Calculated properties

Formula, Symmetry, Case, Functional, Result, observed
2H-carborundum, -, shear strain of +1.5% between the [1-100] and [0001] directions, r²SCAN, lowest optical phonon at the zone centre (negative if imaginary) 271.3 cm⁻¹; mean lattice thermal conductivity at 300 K 471.9 W/(m K); lattice thermal conductivity across the c axis at 300 K 493.2 W/(m K); lattice thermal conductivity along the c axis at 300 K 429.4 W/(m K); mean lattice thermal conductivity at 300 K with a single isotope of each element 532.6 W/(m K), "unstrained SiC (6H, P63mc): thermal conductivity = 4.9 W/(cm K) (298 K), thermal conductivity = 273 W/(m K) (single crystal, along c, 300 K, semi-insulating); unstrained SiC (α, P63mc): thermal conductivity = 490 W/(m K) (in the basal plane)"
ordered In0.75Ga0.25P0.5Sb0.5, "R3m, no. 160", (0001) plane strained biaxially by +3.6%, SevenNet-0 (machine-learned potential), lowest optical phonon at the zone centre (negative if imaginary) 32.41 cm⁻¹, -
LaIrZn, "P-6m2, no. 187", uniaxial [1-100] strain of +1.6%, HSE06, lowest optical phonon at the zone centre (negative if imaginary) 61.46 cm⁻¹, -
SnGeSi4, Imm2, at 1 GPa, PBEsol, lowest optical phonon at the zone centre (negative if imaginary) 69.76 cm⁻¹; mean lattice thermal conductivity at 300 K 42.49 W/(m K); mean lattice thermal conductivity at 300 K with a single isotope of each element 47.58 W/(m K), -
Ti3GeN2, "P63/mmc, no. 194", -, PBEsol, lowest optical phonon at the zone centre (negative if imaginary) 85.14 cm⁻¹; resistivity from phonons at 300 K (in the basal plane) 34.70 μΩ cm; resistivity from phonons at 300 K (along c) 41.47 μΩ cm; electron-phonon coupling constant λ 0.464; electrons' mean free path at 300 K 4.332 nm, -
MgY3N, "Pm-3m, no. 221", -, PBEsol, lowest optical phonon at the zone centre (negative if imaginary) 118.5 cm⁻¹, -
AlB3P2As2, "P3m1, no. 156", -, HSEsol, lowest optical phonon at the zone centre (negative if imaginary) 70.17 cm⁻¹, -
ScBiS2, "C2/c, no. 15", -, LDA, lowest optical phonon at the zone centre (negative if imaginary) 41.67 cm⁻¹, -
Ga3Al2BP6, P3m1, on the lattice of Ga3Al2BAs6, PBEsol, lowest optical phonon at the zone centre (negative if imaginary) 55.72 cm⁻¹, -
BaLa2Fe, "R3m, no. 160", -, r²SCAN, lowest optical phonon at the zone centre (negative if imaginary) -99.48 cm⁻¹, -
YGa4N5, "I4/m, no. 87", cell parameters taken from ScGa4N5, r²SCAN, lowest optical phonon at the zone centre (negative if imaginary) -124.2 cm⁻¹; mean electronic relative permittivity 7.571; long-wavelength refractive index (mean over directions) 2.752, -
Mo2InC, R3m, -, PBEsol, lowest optical phonon at the zone centre (negative if imaginary) 85.60 cm⁻¹; resistivity from phonons at 300 K (in the basal plane) 18.32 μΩ cm; resistivity from phonons at 300 K (along c) 48.67 μΩ cm; electron-phonon coupling constant λ 0.568; electrons' mean free path at 300 K 5.242 nm, -